DFT results

DFT (PBEsol) predicts that HfTiAu2 (#99) (at 2.5 GPa) (remark: without LO-TO splitting) has a highest Γ-point phonon frequency of 261 cm-1.
r2SCAN+D3(BJ)-ATM predicts that KIrS2 (#166) has a hole effective mass (harmonic mean over directions) of 0.879 mₑ.
DFT (r2SCAN) predicts that NbCo5 (#65) has a ΔE_f of 0.0 eV/atom.
SevenNet-0 (machine-learned potential) gives LuScS2O6ClF (#6) (remark: doubtful: the cell and its end members may not have kept one structure) a mixing energy relative to Sc2S2O6ClF and Lu2S2O6ClF in the Pm structure of -9.565 meV atom⁻¹.
DFT (r2SCAN) predicts that TiSiC2 (#160) (uniaxial strain ε = +0.5% along [0001]) has a unit-cell edge length a of 3.180 Å, a c-axis length of 16.11 Å, a density of 3.530 g/cm^3, a mean nearest-neighbour (NN) spacing of 1.933 Å, a smallest first-neighbour distance of carbon of 1.903 Å and a maximum distance from C to its first-shell neighbors of 2.091 Å.
PET-OMAD-S (machine-learned potential) predicts that CdHgTe2 (#122) has a bulk modulus of 39 GPa.
MS2 predicts that YCuZnAl (R3m) has a density of states within about 0.2 eV of the Fermi energy of 0.544 states/eV per atom and a mean Fermi speed of 5.041 10⁵ m/s.
HISS gives In3N2P (#119) (remark: doubtful) a calculated direct gap E_g,dir of 0.325 eV.
DFT (r2SCAN) predicts that BNbO4 (I41/amd) has a bulk modulus of 280 GPa.
LDA (VWN) predicts that CaNaSCl (#160) has a calculated direct gap E_g,dir of 2.996 eV.
DFT (r2SCAN) predicts that Te2SeSO8 (#8) (+1% equibiaxial strain in (010)) has a calculated direct gap E_g,dir of 3.573 eV.
PET-MAD-S 1.6 (machine-learned potential) predicts that BaPt3B2 (#191) has a lowest optical phonon frequency at Γ (imaginary shown as negative) of -58.72 cm-1.